First-principles data

According to RPBE//r²SCAN+rVV10, the etch step (*O)2Si(OH)2 + HF(g) → (*O)SiF(OH)2 + *OH (HF breaking the Si-O back bond) on amorphous SiO2 with 4.1 OH per nm² (at a site where one Si atom starts bonded to O at 1.60, O at 1.63, O at 1.64, O at 1.64 Å, 1.45 nm² cell) (remark: r2SCAN+rVV10 missed its lab check on barriers; one patch of a glass that a learned potential made; one site of one small amorphous model; the surface is metastable, as it has a lower form) has an activation energy from the adsorbed state of 1.44 eV and an activation energy of the reverse reaction of 1.16 eV.